Computed values

Na2AgSnCl6 (space group R3) by r2SCAN+rVV10 => avg. Bader charge (Na) 0.89 e, avg. Bader charge (Ag) 0.67 e, avg. Bader charge (Sn) 1.63 e, avg. Bader charge (Cl) -0.68 e
Ti2RhGe2 (space group P4/mbm, No. 127) by DFT (r2SCAN) => avg. Bader charge (Ti) 1.34 e, avg. Bader charge (Rh) -1.02 e, avg. Bader charge (Ge) -0.83 e
C10H14Cl2N4O7P2 (space group C2/c) by r2SCAN+rVV10 => avg. Bader charge (C) 0.35 e, avg. Bader charge (H) 0.38 e, avg. Bader charge (P) 3.87 e, avg. Bader charge (O) -1.54 e, avg. Bader charge (N) -1.36 e, avg. Bader charge (Cl) -0.22 e
C6H3I3 (space group P212121) by r2SCAN+rVV10 => avg. Bader charge (C) -0.11 e, avg. Bader charge (H) 0.09 e, avg. Bader charge (I) 0.12 e